Computed values

Compound  Case  Method  Remark  Result
melt-quenched amorphous InGaZnO$_4$ (quench rate 3 K/ps)  O atom (neighbours Ga at 1.90 Å (which has 4 O), Zn at 1.95 Å (4 O), In at 2.18 Å (5 O), In at 2.36 Å (6 O); 2.63 Å from the defect) at an O vacancy (charge 0; the missing O was bonded to 1 In, 1 Ga and 2 Zn; nearest metals Ga at 1.5 Å, Zn at 1.5 Å, In at 2.2 Å, Zn at 2.5 Å and Zn at 3.6 Å), spectral broadening 1 eV, measured ZnO peak used as the energy calibration standard  r2SCAN with half a core hole  not checked against measurements; a learned potential made the glass  σ$_{peak}$ (O K-edge absorption, 1st of 2 peaks) 1.48 Mb; X-ray absorption cross-section σ at the 2nd of 2 O K-edge peaks 0.49 Mb
a-In-Zn-O (cation ratio In:Zn = 2:1)  O atom (neighbours In at 2.10 Å (which has 4 O), In at 2.11 Å (5 O), In at 2.17 Å (5 O); 1.89 Å from the defect) at an O vacancy (charge +2; the missing O was bonded to 2 In and 1 Zn; nearest metals In at 2.4 Å, Zn at 2.6 Å, In at 2.8 Å, In at 3.0 Å and In at 3.1 Å), spectral broadening 1 eV, measured ZnO peak used as the energy calibration standard  LAK with a full core hole on r2SCAN geometries  not checked against measurements; a learned potential made the glass  σ$_{peak}$ (O K-edge absorption, 1st of 3 peaks) 1.23 Mb; X-ray absorption cross-section σ at the 2nd of 3 O K-edge peaks 0.60 Mb; O K-edge XANES peak cross-section (peak 3 of 3) 0.51 Mb
non-crystalline In$_2$O$_3$  mean spectrum of 56 random O atoms, non-defective, convolved with a 1 eV broadening function, energies calibrated using the peak observed for ZnO  r2SCAN with half a core hole  not checked against measurements; a learned potential made the glass  σ$_{peak}$ (O K-edge absorption, 1st of 2 peaks) 1.09 Mb; X-ray absorption cross-section σ at the 2nd of 2 O K-edge peaks 0.85 Mb
a-InGaZnO (In:Ga:Zn = 2:3:1)  O atom (neighbours Ga at 1.85 Å (which has 4 O), Ga at 2.00 Å (5 O), In at 2.10 Å (6 O)), sample 8, generated by quenching, no defect introduced, smeared by 1 eV, energy axis anchored to the peak position measured for ZnO  r2SCAN with half a core hole  not checked against measurements; a learned potential made the glass  σ$_{peak}$ (O K-edge absorption, 1st of 2 peaks) 1.18 Mb; X-ray absorption cross-section σ at the 2nd of 2 O K-edge peaks 0.74 Mb
amorphous Ga-Zn oxide (Ga:Zn = 2:1)  O atom (neighbours Ga at 1.86 Å (which has 4 O), Zn at 2.01 Å (4 O), Zn at 2.06 Å (4 O), Zn at 2.15 Å (4 O); 2.42 Å from the defect) at an O vacancy (charge +2; the missing O was bonded to 2 Ga and 1 Zn; nearest metals Zn at 1.9 Å, Ga at 2.5 Å, Ga at 2.8 Å, Ga at 2.8 Å and Ga at 3.2 Å), 1 eV broadening, energy scale calibrated to ZnO's measured peak  r2SCAN with a full core hole  not checked against measurements; a learned potential made the glass  σ$_{peak}$ (O K-edge absorption, 1st of 3 peaks) 1.18 Mb; X-ray absorption cross-section σ at the 2nd of 3 O K-edge peaks 1.17 Mb; O K-edge XANES peak cross-section (peak 3 of 3) 0.53 Mb
a-In-Ga-O (cation ratio In:Ga = 1:1)  O atom (neighbours Ga at 1.85 Å (which has 4 O), In at 2.15 Å (5 O), In at 2.22 Å (6 O), In at 2.23 Å (5 O); 1.47 Å from the defect) at an O vacancy (charge +2; the missing O was bonded to 3 In and 1 Ga; nearest metals In at 2.0 Å, In at 2.1 Å, Ga at 2.3 Å, In at 2.5 Å and Ga at 3.3 Å), spectral broadening 1 eV, measured ZnO peak used as the energy calibration standard  LAK with a full core hole on r2SCAN geometries  not checked against measurements; a learned potential made the glass  σ$_{peak}$ (O K-edge absorption, 1st of 3 peaks) 1.15 Mb; X-ray absorption cross-section σ at the 2nd of 3 O K-edge peaks 0.80 Mb; O K-edge XANES peak cross-section (peak 3 of 3) 0.55 Mb
amorphous In-Ga-Zn oxide (In:Ga:Zn = 1:3:2)  O atom (neighbours Ga at 1.83 Å (which has 4 O), Ga at 1.90 Å (4 O), In at 2.26 Å (6 O)), defect-free, quenched sample 7, 1 eV broadening, energy scale calibrated to ZnO's measured peak  LAK with a full core hole on r2SCAN geometries  not checked against measurements; a learned potential made the glass  σ$_{peak}$ (O K-edge absorption, 1st of 2 peaks) 1.20 Mb; X-ray absorption cross-section σ at the 2nd of 2 O K-edge peaks 0.61 Mb
a-In-Ga-O (cation ratio In:Ga = 1:5)  O atom (neighbours Ga at 1.86 Å (which has 4 O), Ga at 1.93 Å (4 O), Ga at 1.94 Å (4 O); 2.1 Å from the defect) at an O vacancy (charge +2; the missing O was bonded to 3 Ga; nearest metals Ga at 2.0 Å, Ga at 2.2 Å, Ga at 2.3 Å, Ga at 3.2 Å and Ga at 3.9 Å), spectral broadening 1 eV, measured ZnO peak used as the energy calibration standard  LAK with a full core hole on r2SCAN geometries  not checked against measurements; a learned potential made the glass  σ$_{peak}$ (O K-edge absorption, 1st of 3 peaks) 1.08 Mb; X-ray absorption cross-section σ at the 2nd of 3 O K-edge peaks 0.90 Mb; O K-edge XANES peak cross-section (peak 3 of 3) 0.39 Mb